{"compound": "O vacancy near the interface between amorphous Al₂O₃ and bixbyite In₂O₃(001), Al₂O₃ on top", "system": "1.2 Å into the amorphous Al2O3 from interface 1, total charge +2, reaction: H in the O vacancy + H on a nearby anion → the vacancy + H2", "method": "r2SCAN + harmonic transition-state theory", "remark": "one path at one site in one model; only H's modes are counted; no tunnelling; not checked against measurements", "kinetic isotope effect on the reverse rate, hydrogen over deuterium (at 125 °C)": 2.7, "kinetic isotope effect on the reverse rate, hydrogen over deuterium (at 400 °C)": 2.2}
{"compound": "three-coordinated Si defect (2 × N, 1 × O neighbors) near the interface of Si(001) with Si₄O₅N₂", "system": "4.1 Å into the amorphous Si4O5N2 from interface 1, total charge 0, reaction: Si-Cl + H2O → Si-OH + HCl", "method": "r2SCAN + harmonic transition-state theory", "remark": "one path at one site in one model; an end point may not be fully relaxed; only H's modes are counted, with one too many at the saddle; no tunnelling; not checked against measurements", "kinetic isotope effect on the reverse rate, hydrogen over deuterium (at 125 °C)": 0.7, "kinetic isotope effect on the reverse rate, hydrogen over deuterium (at 400 °C)": 0.9}
{"compound": "O vacancy in the vicinity of the a-SiO₂/a-Al₂O₃ interface", "system": "5.2 Å into the amorphous Al2O3 from interface 1, total charge +1, reaction: H in the O vacancy → the vacancy + H on a nearby anion", "method": "r2SCAN + harmonic transition-state theory", "remark": "one path at one site in one model; the products have a lower arrangement; only H's modes are counted, with one too many at the saddle; no tunnelling; not checked against measurements", "kinetic isotope effect on the reverse rate, hydrogen over deuterium (at 125 °C)": 1.3, "kinetic isotope effect on the reverse rate, hydrogen over deuterium (at 400 °C)": 1.1}
{"compound": "an O vacancy near the interface of amorphous HfO2 on monolayer WS2", "system": "2.1 Å into the amorphous HfO2 from interface 1, total charge +1, reaction: H in the O vacancy → the vacancy + H on a nearby anion", "method": "r2SCAN+rVV10 + harmonic transition-state theory", "remark": "one path at one site in one model; the products have a lower arrangement; only H's modes are counted; no tunnelling; not checked against measurements", "kinetic isotope effect on the reverse rate, hydrogen over deuterium (at 125 °C)": 4.4, "kinetic isotope effect on the reverse rate, hydrogen over deuterium (at 400 °C)": 2.6}
{"compound": "oxygen vacancy near the a-SiO₂/a-InGaZnO₄ interface (model 2)", "system": "0.5 Å into the amorphous SiO2 from interface 2, total charge +1, reaction: H in the O vacancy → the vacancy + H on a nearby anion", "method": "r2SCAN + harmonic transition-state theory", "remark": "one path at one site in one model; the products have a lower arrangement; the end differs between HSE06 and r2SCAN; only H's modes are counted, with one too many at the saddle; no tunnelling; not checked against measurements", "kinetic isotope effect on the reverse rate, hydrogen over deuterium (at 125 °C)": 2.3, "kinetic isotope effect on the reverse rate, hydrogen over deuterium (at 400 °C)": 1.6}
{"compound": "As dangling bond backed by one As atom, one Ga atom and one In atom near the Al₂O₃ interface with the As-terminated (001) face of In₀.₅Ga₀.₅As", "system": "1.4 Å into the In0.5Ga0.5As from interface 2, the lower As-terminated (001) face of In0.5Ga0.5As against Al2O3, total charge 0, reaction: As• + NH3 → As-NH2 + H", "method": "r2SCAN + harmonic transition-state theory", "remark": "one path at one site in one model; the bonds that change differ from those named; the released atom ends up bonded, not free; the products have a lower arrangement; only H's modes are counted, with one too many at the saddle; no tunnelling; not checked against measurements", "kinetic isotope effect on the reverse rate, hydrogen over deuterium (at 125 °C)": 1.4, "kinetic isotope effect on the reverse rate, hydrogen over deuterium (at 400 °C)": 1.2}
{"compound": "an O vacancy near the interface of amorphous HfO2 on amorphous InGaZnO4", "system": "1.9 Å into the amorphous HfO2 from interface 1, total charge +2, reaction: H in the O vacancy + H on a nearby anion → the vacancy + H2", "method": "r2SCAN + harmonic transition-state theory", "remark": "one path at one site in one model; only H's modes are counted; no tunnelling; not checked against measurements", "kinetic isotope effect on the reverse rate, hydrogen over deuterium (at 125 °C)": 2.5, "kinetic isotope effect on the reverse rate, hydrogen over deuterium (at 400 °C)": 2.2}
{"compound": "interfacial Si dangling bond (O₂Si back-bonds) at the Si(110)/SiO₂ interface", "system": "1.4 Å into the amorphous SiO2 from interface 1, total charge 0, reaction: Si-H + H2O → Si-OH + H2", "method": "r2SCAN + harmonic transition-state theory", "remark": "one path at one site in one model; the products have a lower arrangement; only H's modes are counted; no tunnelling; not checked against measurements", "kinetic isotope effect on the reverse rate, hydrogen over deuterium (at 125 °C)": 1.9, "kinetic isotope effect on the reverse rate, hydrogen over deuterium (at 400 °C)": 1.9}
{"compound": "near-interface Ge dangling bond backed by three Ge, GeO₂ on Ge(001)", "system": "1.5 Å into the Ge from interface 2, total charge +1, reaction: Ge-H + H in a bond of the channel → bare Ge + H2", "method": "r2SCAN + harmonic transition-state theory", "remark": "one path at one site in one model; only H's modes are counted; no tunnelling; not checked against measurements", "kinetic isotope effect on the reverse rate, hydrogen over deuterium (at 125 °C)": 3.1, "kinetic isotope effect on the reverse rate, hydrogen over deuterium (at 400 °C)": 2.4}
{"compound": "near-interface Si dangling-bond defect (two Ge neighbors, one O neighbor) in HfO₂/SiO₂/strained Si₀.₇₅Ge₀.₂₅(001) (lattice-matched in plane to Si)", "system": "0.4 Å into the Si0.75Ge0.25 from interface 4, the lower (001) face of Si0.75Ge0.25 against SiO2, total charge 0, reaction: Si-H + H′2 → Si-H′ + HH′", "method": "r2SCAN + harmonic transition-state theory", "remark": "one path at one site in one model; only H's modes are counted; no tunnelling; the same calculation in HSE06 missed its lab check", "kinetic isotope effect on the reverse rate, hydrogen over deuterium (at 125 °C)": 2.2, "kinetic isotope effect on the reverse rate, hydrogen over deuterium (at 400 °C)": 2.1}
{"compound": "host-network oxygen near the interface of a-InGa₃Zn₂O₈ covered by a-HfO₂", "system": "6.3 Å into the amorphous InGa3Zn2O8 from interface 2, total charge +1, reaction: O-H → H on another O, sought towards the channel's middle", "method": "r2SCAN + harmonic transition-state theory", "remark": "one path at one site in one model; the products have a lower arrangement; only H's modes are counted, with one too many at the saddle; no tunnelling; not checked against measurements", "kinetic isotope effect on the reverse rate, hydrogen over deuterium (at 125 °C)": 1.3, "kinetic isotope effect on the reverse rate, hydrogen over deuterium (at 400 °C)": 1.2}
{"compound": "O vacancy in the vicinity of the a-In₃GaZn₂O₈/a-Al₂O₃ interface", "system": "6.6 Å into the amorphous In3GaZn2O8 from interface 2, total charge 0, reaction: the O vacancy + H2 → 2 H on its cations", "method": "r2SCAN + harmonic transition-state theory", "remark": "one path at one site in one model; the H2 is bound to the site; an end point may not be fully relaxed; more than one step, with one saddle converged; only H's modes are counted; no tunnelling; not checked against measurements", "kinetic isotope effect on the reverse rate, hydrogen over deuterium (at 125 °C)": 2.1, "kinetic isotope effect on the reverse rate, hydrogen over deuterium (at 400 °C)": 1.7}
{"compound": "an O vacancy near the interface of La-doped HfO2/SiO2 on Si(001)", "system": "1.8 Å into the amorphous HfO2 from interface 2, the first interface of SiO2 with HfO2, total charge +1, reaction: H in the O vacancy → the vacancy + H on a nearby anion", "method": "r2SCAN + harmonic transition-state theory", "remark": "one path at one site in one model; the products have a lower arrangement; only H's modes are counted; no tunnelling; not checked against measurements", "kinetic isotope effect on the reverse rate, hydrogen over deuterium (at 125 °C)": 2.3, "kinetic isotope effect on the reverse rate, hydrogen over deuterium (at 400 °C)": 1.8}
{"compound": "regular network Zn-O bond near the interface of a-InGaZn₄O₇ with an a-Al₂O₃ overlayer", "system": "0.2 Å into the amorphous Al2O3 from interface 1, total charge 0, reaction: among the atoms of Zn-O + HF, a step that breaks Zn-O, O-H, O-Al, Al-O, Al-O, Al-O, Al-O and F-H and forms Ga-O, O-Al, O-Al, O-Al, Al-O, Al-F, Al-O, Al-O, Al-O, Al-F, Al-O and O-H", "method": "r2SCAN + harmonic transition-state theory", "remark": "one path at one site in one model; a more direct path may be much lower; an end point may not be fully relaxed; more than one step, with one saddle converged; the products have a lower arrangement; only H's modes are counted; no tunnelling; not checked against measurements", "kinetic isotope effect on the reverse rate, hydrogen over deuterium (at 125 °C)": 1.4, "kinetic isotope effect on the reverse rate, hydrogen over deuterium (at 400 °C)": 1.4}
{"compound": "a regular Si-O bond near the interface of SiO2 on Si0.75Ge0.25(001) strained to Si", "system": "0.6 Å into the Si0.75Ge0.25 from interface 1, total charge 0, reaction: Si-O + H2 → Si-H + H-O", "method": "r2SCAN + harmonic transition-state theory", "remark": "one path at one site in one model; only H's modes are counted; no tunnelling; not checked against measurements", "kinetic isotope effect on the reverse rate, hydrogen over deuterium (at 125 °C)": 4.3, "kinetic isotope effect on the reverse rate, hydrogen over deuterium (at 400 °C)": 2.6}
{"compound": "near-interface oxygen vacancy in the a-Al₂O₃/ZnO(112̄0) stack", "system": "5.5 Å into the ZnO from interface 1, total charge +1, reaction: H in the O vacancy → the vacancy + H on a nearby anion", "method": "r2SCAN + harmonic transition-state theory", "remark": "one path at one site in one model; the products have a lower arrangement; only H's modes are counted; no tunnelling; not checked against measurements", "kinetic isotope effect on the reverse rate, hydrogen over deuterium (at 125 °C)": 4.4, "kinetic isotope effect on the reverse rate, hydrogen over deuterium (at 400 °C)": 2.6}
{"compound": "O vacancy in the vicinity of the a-InGa₃Zn₂O₈/a-Al₂O₃ interface", "system": "2.0 Å into the amorphous Al2O3 from interface 1, total charge +1, reaction: H in the O vacancy → the vacancy + H on a nearby anion", "method": "r2SCAN + harmonic transition-state theory", "remark": "one path at one site in one model; the products have a lower arrangement; only H's modes are counted; no tunnelling; not checked against measurements", "kinetic isotope effect on the reverse rate, hydrogen over deuterium (at 125 °C)": 3.8, "kinetic isotope effect on the reverse rate, hydrogen over deuterium (at 400 °C)": 2.2}
{"compound": "Si dangling bond (three C back bonds) near the interface of SiO₂ with the polar faces of 4H-SiC", "system": "0.8 Å into the 4H-SiC from interface 1, the Si face, (0001), of 4H-SiC against SiO2, total charge 0, reaction: Si• + NH3 → Si-NH2 + H", "method": "r2SCAN + harmonic transition-state theory", "remark": "one path at one site in one model; an end point may not be fully relaxed; more than one step, with one saddle converged; only H's modes are counted; no tunnelling; not checked against measurements", "kinetic isotope effect on the reverse rate, hydrogen over deuterium (at 125 °C)": 1.1, "kinetic isotope effect on the reverse rate, hydrogen over deuterium (at 400 °C)": 1.3}
{"compound": "oxygen vacancy (V_O) in the vicinity of the β-Ga₂O₃(2̄01)/amorphous Al₂O₃ interface", "system": "1.1 Å into the β-Ga2O3 from interface 1, total charge +1, reaction: H in the O vacancy → the vacancy + H on a nearby anion", "method": "r2SCAN + harmonic transition-state theory", "remark": "one path at one site in one model; the products have a lower arrangement; only H's modes are counted; no tunnelling; not checked against measurements", "kinetic isotope effect on the reverse rate, hydrogen over deuterium (at 125 °C)": 4.1, "kinetic isotope effect on the reverse rate, hydrogen over deuterium (at 400 °C)": 2.4}
{"compound": "In DB (neighbors: 2 P, 1 O) near the HfO₂/InP(001) interface (In-terminated InP)", "system": "0.9 Å into the InP from interface 2, the lower cation-terminated (001) face of InP against HfO2, total charge +1, reaction: In-H + H on an anion → bare In + H2", "method": "r2SCAN + harmonic transition-state theory", "remark": "one path at one site in one model; only H's modes are counted; no tunnelling; not checked against measurements", "kinetic isotope effect on the reverse rate, hydrogen over deuterium (at 125 °C)": 2.3, "kinetic isotope effect on the reverse rate, hydrogen over deuterium (at 400 °C)": 2.1}
{"compound": "dangling bond of As3≡Ga• type near the GaAs(110)/HfO₂ interface", "system": "1.0 Å into the GaAs from interface 1, the upper (110) face of GaAs against HfO2, total charge 0, reaction: Ga• + H2 → Ga-H + H", "method": "r2SCAN + harmonic transition-state theory", "remark": "one path at one site in one model; the H2 is bound to the site; the released atom ends up bonded, not free; the products have a lower arrangement; only H's modes are counted; no tunnelling; not checked against measurements", "kinetic isotope effect on the reverse rate, hydrogen over deuterium (at 125 °C)": 2.1, "kinetic isotope effect on the reverse rate, hydrogen over deuterium (at 400 °C)": 1.7}
{"compound": "an O vacancy near the interface of amorphous HfO2 on amorphous In2O3", "system": "1.6 Å into the amorphous In2O3 from interface 2, total charge 0, reaction: the O vacancy + H2 → 2 H on its cations", "method": "r2SCAN + harmonic transition-state theory", "remark": "one path at one site in one model; may include a change elsewhere in the stack; only H's modes are counted; no tunnelling; not checked against measurements", "kinetic isotope effect on the reverse rate, hydrogen over deuterium (at 125 °C)": 2.3, "kinetic isotope effect on the reverse rate, hydrogen over deuterium (at 400 °C)": 1.7}
{"compound": "a Ga dangling bond (backed by three N) near the interface of Al2SiO5 on GaN(0001)", "system": "0.9 Å into the GaN from interface 1, the Ga face, (0001), of GaN against Al2SiO5, total charge 0, reaction: Ga• + HF → Ga-F + H", "method": "r2SCAN + harmonic transition-state theory", "remark": "one path at one site in one model; only H's modes are counted, with one too many at the saddle; no tunnelling; not checked against measurements", "kinetic isotope effect on the reverse rate, hydrogen over deuterium (at 125 °C)": 0.7, "kinetic isotope effect on the reverse rate, hydrogen over deuterium (at 400 °C)": 0.9}
{"compound": "threefold-coordinated Si atom bonded to two Si and one O, close to the HfO₂/Si(001) interface", "system": "0.4 Å into the Si from interface 1, the upper (001) face of Si against HfO2, total charge 0, reaction: Si• + HF → Si-F + H", "method": "r2SCAN + harmonic transition-state theory", "remark": "one path at one site in one model; the released atom ends up bonded, not free; an end point may not be fully relaxed; more than one step, with one saddle converged; only H's modes are counted; no tunnelling; not checked against measurements", "kinetic isotope effect on the reverse rate, hydrogen over deuterium (at 125 °C)": 0.6, "kinetic isotope effect on the reverse rate, hydrogen over deuterium (at 400 °C)": 0.8}
{"compound": "O vacancy in the vicinity of the a-SiO₂/a-HfO₂ interface", "system": "2.0 Å into the amorphous HfO2 from interface 1, total charge +1, reaction: H in the O vacancy → the vacancy + H on a nearby anion", "method": "r2SCAN + harmonic transition-state theory", "remark": "one path at one site in one model; the products have a lower arrangement; only H's modes are counted; no tunnelling; not checked against measurements", "kinetic isotope effect on the reverse rate, hydrogen over deuterium (at 125 °C)": 5.0, "kinetic isotope effect on the reverse rate, hydrogen over deuterium (at 400 °C)": 2.7}
{"compound": "O vacancy in the vicinity of the a-SiO₂/a-ZrO₂ interface", "system": "1.2 Å into the amorphous ZrO2 from interface 1, total charge +1, reaction: H in the O vacancy → the vacancy + H on a nearby anion", "method": "r2SCAN + harmonic transition-state theory", "remark": "one path at one site in one model; an end point may not be fully relaxed; may include a change elsewhere in the stack; more than one step, with one saddle converged; the products have a lower arrangement; only H's modes are counted; no tunnelling; not checked against measurements", "kinetic isotope effect on the reverse rate, hydrogen over deuterium (at 125 °C)": 4.2, "kinetic isotope effect on the reverse rate, hydrogen over deuterium (at 400 °C)": 2.4}
{"compound": "a Ge dangling bond (backed by three Ge) near the interface of SiO2 on Ge(001)", "system": "0.7 Å into the Ge from interface 1, total charge +1, reaction: Ge-H + H on an anion → bare Ge + H2", "method": "r2SCAN + harmonic transition-state theory", "remark": "one path at one site in one model; only H's modes are counted; no tunnelling; not checked against measurements", "kinetic isotope effect on the reverse rate, hydrogen over deuterium (at 125 °C)": 2.0, "kinetic isotope effect on the reverse rate, hydrogen over deuterium (at 400 °C)": 1.9}
{"compound": "O vacancy in the vicinity of the a-InGaZnO₄/a-Al₂O₃ interface", "system": "1.4 Å into the amorphous Al2O3 from interface 2, total charge +1, reaction: H in the O vacancy → the vacancy + H on a nearby anion", "method": "r2SCAN + harmonic transition-state theory", "remark": "one path at one site in one model; the products have a lower arrangement; only H's modes are counted; no tunnelling; not checked against measurements", "kinetic isotope effect on the reverse rate, hydrogen over deuterium (at 125 °C)": 5.4, "kinetic isotope effect on the reverse rate, hydrogen over deuterium (at 400 °C)": 2.8}
{"compound": "nitrogen vacancy near the Al₂O₃/GaN(0001) interface", "system": "0.9 Å into the GaN from interface 2, the N face, (000-1), of GaN against Al2O3, total charge +2, reaction: H in the N vacancy → the vacancy + H on a nearby anion", "method": "r2SCAN + harmonic transition-state theory", "remark": "one path at one site in one model; the products have a lower arrangement; only H's modes are counted; no tunnelling; not checked against measurements", "kinetic isotope effect on the reverse rate, hydrogen over deuterium (at 125 °C)": 4.2, "kinetic isotope effect on the reverse rate, hydrogen over deuterium (at 400 °C)": 2.5}
{"compound": "O vacancy in the vicinity of the a-In₃GaZn₂O₈/a-HfO₂ interface", "system": "2.9 Å into the amorphous In3GaZn2O8 from interface 1, total charge 0, reaction: the O vacancy + H2 → 2 H on its cations", "method": "r2SCAN + harmonic transition-state theory", "remark": "one path at one site in one model; only H's modes are counted; no tunnelling; not checked against measurements", "kinetic isotope effect on the reverse rate, hydrogen over deuterium (at 125 °C)": 2.0, "kinetic isotope effect on the reverse rate, hydrogen over deuterium (at 400 °C)": 1.6}
{"compound": "O vacancy near the interface of amorphous SiO₂ on one-layer MoS₂", "system": "2.5 Å into the amorphous SiO2 from interface 1, total charge +1, reaction: Si-H-Si → Si-Si + H on a nearby anion", "method": "r2SCAN+rVV10 + harmonic transition-state theory", "remark": "one path at one site in one model; may include a change elsewhere in the stack; the products have a lower arrangement; only H's modes are counted; no tunnelling; not checked against measurements", "kinetic isotope effect on the reverse rate, hydrogen over deuterium (at 125 °C)": 3.6, "kinetic isotope effect on the reverse rate, hydrogen over deuterium (at 400 °C)": 2.3}
{"compound": "dangling bond of N3≡Ga• type near the Al₀.₂₅Ga₀.₇₅N(0001)/Al₂O₃ interface", "system": "0.9 Å into the Al0.25Ga0.75N from interface 1, the Ga face, (0001), of Al0.25Ga0.75N against Al2O3, total charge 0, reaction: Ga• + HCl → Ga-Cl + H", "method": "r2SCAN + harmonic transition-state theory", "remark": "one path at one site in one model; the released atom ends up bonded, not free; only H's modes are counted; no tunnelling; not checked against measurements", "kinetic isotope effect on the reverse rate, hydrogen over deuterium (at 125 °C)": 0.7, "kinetic isotope effect on the reverse rate, hydrogen over deuterium (at 400 °C)": 1.0}